Simulation summary

- otherwise clean Si(001)-(2×1) surface, reaction In(CH3)2* → InCH3* + CH3* (decomposition of an adsorbed fragment; the group's CH3 moves to a surface Si atom that is three or more bonds from its site, and its In atom bonds to a surface Si atom that is two bonds from its site) at the two atoms of one dimer (Si-In(CH3)2 and Si-CH3), 2.36 nm² cell: transition-state theory on RPBE//r2SCAN+rVV10 (remark: r2SCAN+rVV10 missed its lab check on barriers; the path was followed in a higher electronic state; the surface rearranged as it relaxed) log10[k(400 °C)/s⁻¹] 11.0, log10[k(600 °C)/s⁻¹] 11.4, log10[k(800 °C)/s⁻¹] 11.7, log10[k(1000 °C)/s⁻¹] 11.8
- hydroxylated (101) surface of α-cristobalite SiO2, 4.9 OH nm⁻², all single silanols, reaction La-O-H* + Hf(NMe2)4 → La-O-Hf(NMe2)3* + HNMe2 (next cycle's ligand exchange; following O-H* + LaCp3 → O-La(C5H5)2* + CpH and then O-La(C5H5)2* + H2O → O-La(C5H5)(OH)* + CpH and then O-La(C5H5)(OH)* + H2O → O-La(OH)2* + CpH; the grafted La is bonded to two O and two OH of the surface), 1.63 nm² cell: transition-state theory on ωB97M-V//r2SCAN+rVV10 (remark: r2SCAN+rVV10 missed its lab check on barriers; a barrierless path may exist; a lower path may exist; other bonds change too) log10 of the rate constant in s⁻¹ from the adsorbed state at 100 °C 2.0, log10 of the rate constant in s⁻¹ from the adsorbed state at 200 °C 4.3, log10 of the rate constant in s⁻¹ from the adsorbed state at 300 °C 5.7, log10 of the rate constant in s⁻¹ from the adsorbed state at 400 °C 6.7
- H-passivated Si(111), reaction H* + H* → H2(g) (recombinative desorption) at two neighbouring top atoms (Ge-H and Ge-H), 1.15 nm² cell: transition-state theory on rev-vdW-DF2//r2SCAN+rVV10 (remark: r2SCAN+rVV10 missed its lab check on barriers) log10[k(400 °C)/s⁻¹] 2.5, log10[k(600 °C)/s⁻¹] 5.1, log10[k(800 °C)/s⁻¹] 6.8, log10[k(1000 °C)/s⁻¹] 8.0